Calculated properties

* orthorhombic GaAl$_{5}$As$_{6}$ (#21): PET-OMAD-S (machine-learned potential) (remark: without LO-TO splitting) top zone-centre optical mode 377 1/cm
* monoclinic La$_{2}$YScO$_{8}$ (#8): r2SCAN meta-GGA E$_{f}$ -3.09 eV atom⁻¹
* monoclinic ordered TiS$_{0.5}$Se$_{1.5}$ (#6), ε_[100] = +1.5%, uniaxial: BEEF-vdW calculated energy band gap 0.00 eV
* tetragonal NbZr$_{2}$CN$_{2}$ (#107), at the lattice parameters of HfZr$_{2}$CN$_{2}$: DFT (PBEsol) product of resistivity and electron mean free path along the c direction 22.61 10⁻¹⁶ Ω m²
* tetragonal Sn$_{2}$PbSi$_{5}$ (#111): r2SCAN meta-GGA cell volume per atom 25.8 Å3/atom
* monoclinic K$_{2}$LaBiTe$_{4}$ (#10): r2SCAN meta-GGA mass per unit volume 5.069 g cm⁻³, average nearest-neighbor distance 3.284 angstrom, a 8.054 angstrom, length of lattice vector b 4.647 angstrom, c 8.626 angstrom, interaxial angle β in the conventional cell 108.2 degrees
* cubic CuBC$_{4}$N$_{4}$ (#215): OFR2 cell volume per atom 15.6 Å3/atom
* LaPt2Mg2 (P4/mmm): HISS cell volume per atom 21.2 Å3/atom